DFT results

Compound  Space group  Method  Result
NbTe3  Cmcm  rev-vdW-DF2  density 7.48 g/cm³; energy above competing phases -6 meV/atom; states at Fermi level 0.48 per eV per atom
Cd2CuO8P2  P-1, #2  DFT (PBE)  density 4.60 g/cm³; energy above competing phases -15 meV/atom; cohesive energy 4.55 eV/atom
KLaNb2O7  Amm2  DFT (r2SCAN)  density 4.73 g/cm³; energy above competing phases 46 meV/atom; cohesive energy 6.50 eV/atom
MgOsF6  R-3  DFT (r2SCAN)  density 5.35 g/cm³; energy above competing phases 0 meV/atom; cohesive energy 4.49 eV/atom
B2Ir3Lu  P6/mmm, #191  DFT (PBE)  density 15.98 g/cm³; energy above competing phases -38 meV/atom; cohesive energy 7.10 eV/atom; states at Fermi level 0.29 per eV per atom
AuCuMn4  P4/mmm, #123  DFT (r2SCAN)  density 9.16 g/cm³; cohesive energy 3.59 eV/atom; states at Fermi level 0.25 per eV per atom
InMgPd2  Fm-3m, #225  DFT (r2SCAN)  density 8.81 g/cm³; energy above competing phases -15 meV/atom; cohesive energy 3.78 eV/atom; states at Fermi level 0.35 per eV per atom
BaClO2Sb  Cmcm, #63  optB86b-vdW  density 5.24 g/cm³; energy above competing phases -79 meV/atom
La3Sb  Pm-3m, #221  DFT (r2SCAN)  density 7.13 g/cm³; energy above competing phases 87 meV/atom; cohesive energy 4.31 eV/atom; states at Fermi level 1.14 per eV per atom
Ca2N2Ni  I4/mmm, #139  DFT (PBE)  density 3.57 g/cm³; energy above competing phases 9 meV/atom; cohesive energy 4.49 eV/atom
NiTi2W  Fm-3m, #225  DFT (r2SCAN)  density 9.68 g/cm³; energy above competing phases 73 meV/atom; cohesive energy 5.65 eV/atom; states at Fermi level 0.44 per eV per atom
La3Ir2Pt  R-3c  DFT (r2SCAN)  density 10.75 g/cm³; cohesive energy 6.25 eV/atom; states at Fermi level 0.672 per eV per atom